First-principles data

Within LDA, a 2D form of V₂S₃Se (in the Mo₂S₃Se lattice) is found to have a mean density of states in a window of roughly ±0.2 eV centred on EF of 0.952 states/eV per atom, a spin polarisation in the vicinity of the Fermi level of -3.64 % and a maximum local spin moment of 0.141 μ_B.
cubic LiZrZn₂ (Fm3̄m, No. 225) (pressure: 2 GPa) was studied in GGA-PBE, where its mean density of states in a window of roughly ±0.2 eV centred on EF equals 0.438 states/eV per atom and its mean Fermi velocity ⟨vF⟩ equals 5.539 10⁵ m/s.
orthorhombic SnGe (Imm2, No. 44) (-1.2% biaxial strain parallel to (100)) was studied in GGA-PBEsol (remark: doubtful), where its mean density of states in a window of roughly ±0.2 eV centred on EF equals 0.105 states/eV per atom.
Within GGA-PBEsol, Ga3AlN2Sb2 (Cmm2) is found to have a mean density of states in a window of roughly ±0.2 eV centred on EF of 0.279 states/eV per atom.
Within GGA-PBE, cubic ScZrPt₄ (F4̄3m, No. 216) is found to have a mean density of states in a window of roughly ±0.2 eV centred on EF of 0.709 states/eV per atom.
VMoN2 (P-3m1) was studied in rSCAN, where its mean density of states in a window of roughly ±0.2 eV centred on EF equals 0.472 states/eV per atom and its mean Fermi velocity ⟨vF⟩ equals 4.935 10⁵ m/s.
Within GGA-PBEsol, tetragonal HfNb₂N₃ (I4/mmm, No. 139) (+1% biaxial strain parallel to (110)) is found to have a mean density of states in a window of roughly ±0.2 eV centred on EF of 0.416 states/eV per atom, a strain energy of 4.194 meV atom⁻¹ and a mean in-plane stress σ∥ (positive = tensile) of 6.350 GPa.
Within PBE+D3(BJ), trigonal Zr₃S₂Se₄ (P3̄m1, No. 164) (in the Pt₃S₂Se₄ lattice) is found to have a mean density of states in a window of roughly ±0.2 eV centred on EF of 0.163 states/eV per atom.
tetragonal Pb₂CuWSe₆ (I4/m, No. 87) was studied in GGA-PBEsol, where its mean density of states in a window of roughly ±0.2 eV centred on EF equals 0.698 states/eV per atom.
Experiment gives Fe (Fm-3m) an ordered moment of 0.7 μB (fcc, for Fe, metastable fcc phase). fcc Fe (Fm-3m) was studied in LDA (remark: not the ground state), where its mean density of states in a window of roughly ±0.2 eV centred on EF equals 1.780 states/eV per atom, its mean Fermi velocity ⟨vF⟩ equals 3.507 10⁵ m/s and its maximum local spin moment equals 0.004 μ_B.
Within GGA-PBEsol, monoclinic VTaTe₄ (P2/m, No. 10) (in the VPtTe₄ lattice) is found to have a mean density of states in a window of roughly ±0.2 eV centred on EF of 0.672 states/eV per atom, a spin polarisation in the vicinity of the Fermi level of 43.31 % and a maximum local spin moment of 1.729 μ_B.
Within TPSS, RuCoNi2 (P-6m2) is found to have a mean density of states in a window of roughly ±0.2 eV centred on EF of 1.330 states/eV per atom, a mean Fermi velocity ⟨vF⟩ of 2.579 10⁵ m/s, a spin polarisation in the vicinity of the Fermi level of -34.91 % and a maximum local spin moment of 1.780 μ_B.
Within GGA-PBE, orthorhombic Ni₃Au₂Cd₃ (Pmmm, No. 47) (+0.8% biaxial strain parallel to (001)) (remark: doubtful) is found to have a mean density of states in a window of roughly ±0.2 eV centred on EF of 0.417 states/eV per atom.
cubic RuNi (Pm3̄m, No. 221) was studied in LDA, where its mean density of states in a window of roughly ±0.2 eV centred on EF equals 1.111 states/eV per atom, its mean Fermi velocity ⟨vF⟩ equals 4.193 10⁵ m/s and its energy difference ΔE with respect to the P3m1 phase equals 126.6 meV atom⁻¹.
rock-salt ZrN (Fm-3m) was studied in PBE+SOC, where its mean density of states in a window of roughly ±0.2 eV centred on EF equals 0.330 states/eV per atom and its mean Fermi velocity ⟨vF⟩ equals 10.20 10⁵ m/s.
HgS (P3121) was studied in LDA, where its mean density of states in a window of roughly ±0.2 eV centred on EF equals 0.386 states/eV per atom.